| formula | space group | theory | calculated Eg [eV] |
|---|---|---|---|
| SrSn6N8 | Imm2 | GLLB-SC | 2.99 |
| Al2GeSiO7 | Cm, monoclinic | hybrid DFT (HSE06) | 5.71 |
| Na6O2ClBr | P4/mmm, tetragonal | HSE06@PBE | 3.45 |
| V2InLaO8 | I-4m2, tetragonal | GW (G0W0 from PBE) | 4.01 |